Compound  Space group  System  Functional  Remark  Result
ZnIn2SnF6  R-3  -  r2SCAN shifted to the HSE06 gap  -  Abbe no. 5.1
ordered Ba0.5Ca0.5O  Pnma  O self-interstitial (O_i), in the growth that favours it most  r2SCAN with HSE06 band edges  further charges may be stable  ΔHf (EF = E_VBM + Eg/2) 0.80 eV
Rb5LiO2Te  P4/mmm  O-on-Te antisite defect (O_Te)  r2SCAN+rVV10 with HSE06 band edges  -  classical barrier for nonradiative electron capture in the +1 charge state 0.39 eV
orthorhombic CaBr2(010)/cubic PbTe(100)  -  -  r2SCAN+rVV10 with HSE06 band edges  this method missed its lab check  electron barrier from PbTe into CaBr2 2.41 eV
CrSbO4  I-4m2  -  r2SCAN + SOC  -  anisotropy constant K -0.11 MJ/m³; magnetocrystalline energy -0.048 meV per magnetic atom
BaSr2Mg  P4mm  -  DFT (r2SCAN)  -  worst-axis ρ0λ 91.6 ×10⁻¹⁶ Ω m²; transport spin polarization 8 %
RhSiTe  P21/c  -  r2SCAN + SOC  The undoped crystal's own electrons and holes change the coefficient by 10 μV/K or more up to 10¹⁸ per cm³ at 600 K and up to 10¹⁹ at 900 K, and the second set's often at heavier doping and lower temperature too. Those values hang on the gap, and on giving electrons and holes the same relaxation time. r2SCAN usually makes a gap too narrow. HSE06 gives these bands a gap of 0.95 eV  300 K thermoelectric power (TEP) without doping 204 μV K⁻¹
Co2NiIrAl4  R-3m  neutral Ni monovacancy (V_Ni), Ni-rich  DFT (r2SCAN)  -  formation energy before geometry optimization 1.95 eV
C16H20S2Si2  P21/c  -  r2SCAN+rVV10 shifted to the HSE06 gap  -  theoretical maximum power conversion efficiency of a 0.5 μm thick solar cell from direct absorption 3.5 %
Sr2BiGaO6  I4/m  -  HSE06 + SOC  -  intrinsic σ/τ along the a axis at 900 K 0.00017 ×10¹⁸ per Ω m s; undoped electrical conductivity over relaxation time along the c axis at 900 K 0.00022 ×10¹⁸ per Ω m s
Ba3P14  P21/c  -  r2SCAN + SOC  -  undoped Seebeck coefficient along the best-conducting direction at 900 K -671 μV K⁻¹; Seebeck coefficient S of the undoped material at 900 K along the axis of second-highest conductivity -521 μV K⁻¹
FeP4  C2221  -  HSE06 + SOC  -  intrinsic σ/τ at 900 K 0.00011 ×10¹⁸ per Ω m s
Rh2Se3  Pbcn  electron carriers  r2SCAN + SOC  The undoped crystal's own electrons and holes change the coefficient by 10 μV/K or more up to 10²⁰ per cm³ at 300 K, up to 10²¹ at 600 K and up to 10²¹ at 900 K, and the second set's often at heavier doping and lower temperature too. Those values hang on the overlap, and on giving electrons and holes the same relaxation time. r2SCAN can close a real gap  Seebeck coefficient at 900 K and a carrier concentration of 1e+18 cm⁻³ -6 μV K⁻¹; Seebeck coefficient at 900 K and a carrier concentration of 1e+19 cm⁻³ -7 μV K⁻¹
orthorhombic TaVO5(100)/orthorhombic Si2N2O(100) junction  -  -  r2SCAN+rVV10  -  work of separation 1.61 J/m^2; interfacial dipole energy 1.08 eV
m-ZrO2  -  Cl–Si defect pair (Cl_O–Si_Zr)  hybrid DFT (HSE06)  the host may rearrange around Cl_O–Si_Zr(+3)  metastable (3+/4+) level relative to the valence band maximum 0.23 eV
C14H10O2N2Br2  P-1  -  r2SCAN+rVV10 shifted to the HSE06 gap  -  Abbe no. 4.6